{"formula": "B-substituted SiGe (F-43m, 3.12% B occupancy on the Si site, 7.3×10²⁰ cm⁻³)", "case": "ordered-alloy model without spin-orbit coupling, periodic arrangement of neutral dopant atoms, undoped bulk r2SCAN cell dimensions", "xc": "LAK on r2SCAN geometries", "remark": "not checked against measurements", "number of free holes per dopant": 1}
{"formula": "heavily aluminum-doped Si3Ge (P-4m2) with 12.5% germanium-site substitution (1.5×10²¹ cm⁻³)", "case": "ordered-alloy model without spin-orbit coupling, periodic arrangement of neutral dopant atoms, undoped bulk r2SCAN cell dimensions", "xc": "TASK on r2SCAN geometries", "remark": "not checked against measurements", "number of free holes per dopant": 1}